DFT results

Formula & System & Method & Remark & Switching barrier E$_{b}$ [meV per formula unit] & Reaction energy of polarization switching, E$_{final}$ − E$_{initial}$, without dopant rearrangement [meV per formula unit] & Spontaneous polarisation along c, taken as half the switched charge [μC/cm²] \\
\hline
ZrO$_{2}$ in the polar orthorhombic Pca2_1 structure with Ca replacing 3.12% of the cations and O vacancies on 1.56% (compensating) and 3.12% (uncompensated) of the O sites & fully relaxed at zero stress, one Zr$_{31}$CaO$_{61}$ special quasirandom structure, uniform switching path that exchanges the polar and spacer layers & GGA-PBEsol & not checked against measurements; an electronic state is unsure & 36.9 & 25.9 & 51.3 \\
O-deficient orthorhombic Pca2_1 ZrO$_{2}$ with uncompensated vacancies on 3.12% of the O sites & (001) thin film, ε$_{biaxial}$ = 0%, Zr$_{32}$O$_{62}$ supercell, coherent switching via Pbcm with oxygen passing through the cation layers & GGA-PBEsol & not checked against measurements & 114.3 & 2.4 & 64.0 \\